Within r2SCAN meta-GGA, a Sc2Zr3CoNi4Sn5(0 1 0) slab [C2] is found to have a surface energy σ of 1.61 J/m².

a Ba2NdFeO6(1 1 0) slab [Fm-3m] was studied in r2SCAN+U, where its surface energy σ equals 0.77 J/m².